Computed values

rev-vdW-DF2//r2SCAN+rVV10 run on α-cristobalite SiO2(101) slab with 4.9 single Si–OH groups per square nanometer of surface, reaction O-Al(OH)(OiPr)* + H2O → O-Al(OH)2* + iPrOH (co-reactant's ligand exchange; following O-H* + AlMe2(OiPr) → O-AlMe(OiPr)* + CH4 and then O-AlMe(OiPr)* + H2O → O-Al(OH)(OiPr)* + CH4; the grafted Al is bonded to one O and one OH of the surface), 1.63 nm² cell (remark: r2SCAN+rVV10 missed its lab check on barriers) finished: activation barrier (from the adsorbed state) = 0.32 eV, transition-state energy (relative to the separated reactants) = -0.66 eV, reverse barrier (from the adsorbed products) = 0.09 eV, overall barrier (largest rise from any state to a later one, desorption included) = 1.14 eV